DFT results

| compound | space group | method | result |
|---|---|---|---|
| Mn5Si | Cmmm | PET-OMat-S (machine-learned potential) | modulus of rigidity (Hill average) 88.37 GPa; Hill-averaged Young's modulus 227.7 GPa; νH 0.288; vL (polycrystal) 6.244 km/s; shear sound speed (polycrystalline) 3.405 km/s; Debye temperature ΘD from the average sound velocity 508.5 K |
| W-Zn-Cd-Al compound W3ZnCd2Al6 | #69 | LDA | theoretical bandgap energy 0.0 eV |